Crystal & Space group & Case & Functional & Remark & Result & observed \\
\hline
rock-salt YN & Fm-3m & Cd substituting for Y, 1 in 16 & DFT-PBEsol & doubtful: the moment doesn't fit the electron count, so bands are partly filled on this k-mesh & calculated maximum gap around the Fermi energy 0.472 eV; calculated energy gap between occupied and unoccupied states 0.000 eV & undoped YN (Fm-3m): band gap 1.5 eV \\
V4PdS8 & I-4m2 & neutral S vacancy (4-fold site), 26-atom cell & DFT-r2SCAN & - & mean outward NN displacement Δr around the defect 0.009 Å; greatest distance moved by any host atom 0.197 Å & - \\
Li$_3$As & P6$_3$/mmc, hexagonal & (0001) surface plane, 15.6 Å thick film & DFT-PBEsol & - & average nearest-neighbor distance 2.529 Å; geometric slab thickness excluding atomic radii 14.03 Å; shortest interatomic distance d$_{min}$ 2.497 Å & - \\
Li$_4$Sr$_4$As$_3$P & Pm, monoclinic & - & PET-OMAD-S (machine-learned potential) & - & volume per atom 22.1 Å³ per atom & - \\
Hg2Zn2SeTe3 & R3m & As substituting for Se, 1 in 4 & DFT-HSE06 & - & calculated maximum gap around the Fermi energy 0.479 eV; calculated energy gap between occupied and unoccupied states 0.000 eV & - \\
Mg$_2$Ag$_4$Ga$_2$OF$_{13}$ & Pm, monoclinic & long dopant–dopant distance & PBE0 & doubtful: it includes the strain energy of another functional's geometry & E$_{int}$ of the pair (< 0 for attraction) 1.296 eV & - \\
Sn$_5$Ge$_7$ & P2, monoclinic & neutral germanium monovacancy (site 1 of 4), 24-site supercell & DFT-PBEsol & - & DOS near E$_F$ (about ±0.4 eV) 0.299 states/eV per atom & - \\
Ta$_2$Sn$_3$Se$_{10}$ & P-1, triclinic & bismuth substituting for tin (site 1 of 2), 1 in every 6 substituted & r2SCAN+D3(BJ) & - & a-axis lattice constant 3.708 Å; b-axis lattice constant 7.220 Å; unit cell dimension c 14.55 Å; mean distance between the dopant and its 6 nearest neighbours 2.845 Å; change in average atomic volume 1.311 % & - \\
orthorhombic BaSi$_2$ & Pnma, orthorhombic & manganese substituting for silicon (site 2 of 3), 1 in every 16 substituted & DFT-PBEsol & doubtful: the moment doesn't fit the electron count, so bands are partly filled on this k-mesh & total spin magnetic moment of the cell 4.443 μB; max. atomic spin moment m$_s$ 3.402 μB & - \\
Mg4Pt2InAl & P-6m2 & (11-20) surface, 11.2 Å film & DFT-PBEsol & - & surface energy per unit area 1.16 J m-2 & - \\
Fe$_3$Al$_2$Si & P-3m1, trigonal & ruthenium substituting for iron (8-fold site), 1 in every 27 substituted & optB88-vdW & - & DOS near E$_F$ (about ±0.4 eV) 0.939 states/eV per atom; spin polarization ratio near the Fermi energy -20.97 %; total spin magnetic moment of the cell 5.697 μB; max. atomic spin moment m$_s$ 0.326 μB & - \\
SrIn$_2$Bi & - & (100)-cut slab, ca. 10 Å thick, in the ordered crystal's own setting, outermost In sites occupied by Al & DFT-PBEsol & - & DOS near E$_F$ (about ±0.2 eV) 0.523 states/eV per atom & - \\
LiCrS$_2$ & C2/m, monoclinic & neutral lithium monovacancy, 32-site supercell & rMS-RPBEl & - & calculated maximum gap around the Fermi energy 1.567 eV; calculated energy gap between occupied and unoccupied states 0.000 eV & - \\
HfTaSe$_2$Te$_2$ & Cm, monoclinic & - & rVV10 & - & bulk modulus 36 GPa & - \\
YMoAs$_3$ & P2$_1$/m, monoclinic & - & DFT-HSE06 & - & calculated bandgap 0.00 eV & - \\
ordered Mg$_{0.5}$Zn$_{0.5}$S & Pmn2$_1$, orthorhombic & - & WC & doubtful: it includes the strain energy of another functional's geometry & E$_f$ -1.12 eV/atom & - \\